DFT results

1. Li2CdSiS4 [Pmn21], electrons: HSE06 + spin-orbit coupling S at carrier concentration 1e+18 cm⁻³ and T = 600 K -440 uV/K, S at carrier concentration 1e+19 cm⁻³ and T = 600 K -247 uV/K, S at carrier concentration 1e+20 cm⁻³ and T = 600 K -94 uV/K
2. cubic MgO [Fm-3m], holes: HSE06 + spin-orbit coupling S at carrier concentration 1e+18 cm⁻³ and T = 600 K 790 uV/K, S at carrier concentration 1e+19 cm⁻³ and T = 600 K 592 uV/K, S at carrier concentration 1e+20 cm⁻³ and T = 600 K 394 uV/K, S at carrier concentration 1e+21 cm⁻³ and T = 600 K 206 uV/K
3. orthorhombic LaGaOS2 [Pbcm], mobile electrons: HSE06 + spin-orbit coupling S at carrier concentration 1e+18 cm⁻³ and T = 600 K -524 uV/K, S at carrier concentration 1e+19 cm⁻³ and T = 600 K -328 uV/K, S at carrier concentration 1e+20 cm⁻³ and T = 600 K -150 uV/K, S at carrier concentration 1e+21 cm⁻³ and T = 600 K -49 uV/K
4. orthorhombic Bi4Se3S3 [Pmc21], holes: HSE06 + spin-orbit coupling S at carrier concentration 1e+18 cm⁻³ and T = 600 K 614 uV/K, S at carrier concentration 1e+19 cm⁻³ and T = 600 K 416 uV/K, S at carrier concentration 1e+20 cm⁻³ and T = 600 K 227 uV/K, S at carrier concentration 1e+21 cm⁻³ and T = 600 K 95 uV/K
5. rhombohedral Bi3SbTe6 [R-3m], holes: r2SCAN + spin-orbit coupling (remark: The undoped crystal's own electrons and holes change the coefficient by 10 μV/K or more up to 10¹⁹ per cm³ at 300 K, up to 10²⁰ at 600 K and up to 10²⁰ at 900 K, and the second set's often at heavier doping and lower temperature too. Those values hang on the gap, and on giving electrons and holes the same relaxation time. r2SCAN usually makes a gap too narrow. HSE06 gives these bands a gap of 0.12 eV) S at carrier concentration 1e+18 cm⁻³ and T = 600 K 36 uV/K, S at carrier concentration 1e+19 cm⁻³ and T = 600 K 90 uV/K, S at carrier concentration 1e+20 cm⁻³ and T = 600 K 174 uV/K, S at carrier concentration 1e+21 cm⁻³ and T = 600 K 63 uV/K
6. orthorhombic Ta2Pt3S8 [Pbam], mobile electrons: HSE06 + spin-orbit coupling S at carrier concentration 1e+18 cm⁻³ and T = 600 K -620 uV/K, S at carrier concentration 1e+19 cm⁻³ and T = 600 K -422 uV/K, S at carrier concentration 1e+20 cm⁻³ and T = 600 K -228 uV/K, S at carrier concentration 1e+21 cm⁻³ and T = 600 K -46 uV/K
7. Cu2ZnSnSeS3 [P1], electrons: HSE06 + spin-orbit coupling S at carrier concentration 1e+18 cm⁻³ and T = 600 K -358 uV/K, S at carrier concentration 1e+19 cm⁻³ and T = 600 K -176 uV/K, S at carrier concentration 1e+20 cm⁻³ and T = 600 K -79 uV/K
8. monoclinic MgCdSe2 [Cm], mobile electrons: HSE06 + spin-orbit coupling S at carrier concentration 1e+18 cm⁻³ and T = 600 K -358 uV/K, S at carrier concentration 1e+19 cm⁻³ and T = 600 K -174 uV/K, S at carrier concentration 1e+20 cm⁻³ and T = 600 K -53 uV/K